crystal; space group; case; method; remark; result
O vacancy with one H inside, in amorphous SnZnO (cation ratio Sn:Zn = 1:2); -; charge state 0, H bonded to Zn (1.95 Å) and Sn (2.00 Å), closest O 2.45 Å away from H; r2SCAN meta-GGA; a learned potential made the glass; Bader charge of H -0.49 e
NbSi2; P6222; H migration by the interstitial mechanism, at the highest saddle for diffusion in three dimensions, H next to 3 Si and 1 Nb; r2SCAN meta-GGA; -; "Bader charge of H -0.68 e; Bader volume of H 4.2 Å³"
hydrogen interstitial defect in amorphous Ga-Sn-Zn oxide of metal composition Ga:Sn:Zn = 1:2:4; -; charge: 0, H–Zn bond: 1.81 Å, nearest O to H: 2.33 Å; r2SCAN meta-GGA; a learned potential made the glass; Bader charge of H -0.09 e
interstitial hydrogen in amorphous tin zinc oxide (Sn:Zn = 1:1); -; charge: 0, H–Zn bond: 1.77 Å, nearest O to H: 2.24 Å; r2SCAN meta-GGA; a learned potential made the glass; Bader charge of H -0.11 e
one H trapped in an O vacancy in amorphous SnO₂; -; H attached to Sn (1.80 Å) and a second Sn (1.94 Å), 2.49 Å from the closest O, charge state q = 0; r2SCAN meta-GGA; a learned potential made the glass; Bader charge of H -0.40 e